Simulation summary

Within DFT (r2SCAN), an In atom (bonded to 5 O; to 6 O without the defect; 2.47 Å from the defect) at an O vacancy (charge 0; the missing O was bonded to 3 In and 1 Zn; nearest metals Zn at 1.6 Å, In at 2.0 Å, In at 2.3 Å, In at 2.5 Å and Zn at 3.0 Å) in amorphous InGaZnO4 (remark: not checked against measurements; a learned potential made the glass; with the core hole its sign may differ) is found to have an In 1s binding energy shift in the initial-state approximation, relative to the In mean in the pristine film of 0.21 eV and an In 1s binding energy shift without final-state effects, relative to the same atom in the absence of the defect of 0.18 eV.